Simulation summary

Compound  Space group  Theory  Result
trigonal TcMnSr2O6  #164  r2SCAN+U  largest site-resolved magnetic moment 2.51 μB; spontaneous magnetization 0.00 T; energy gain of the FM state over the most stable alternative spin configuration -168 meV per magnetic atom
orthorhombic HgPbF4  #26  HSE06 hybrid DFT  calculated E_g (direct) 3.61 eV
monoclinic Sb2O3  #15  r2SCAN meta-GGA  net magnetization 0.00 Bohr magnetons per atom
monoclinic TaCuO3  #12  r2SCAN meta-GGA  ΔE_f -2.28 eV/atom